DFT results

Task: estimate the optB88-vdW on rev-vdW-DF2 geometries result for an ordered monolayer of the phosphonic acid C12H27O3P (R-PO(OH)2 → RPO3H* + ½ H2, R = dodecyl) on clean titanium (0001) surface (grafting density 4.49 molecules/nm², 1 per simulation cell) (remark: not checked against measurements; r2SCAN+rVV10's magnetism here may be an artefact; noisy by about 0.05 eV).
Answer: work function of the bare surface 4.58 eV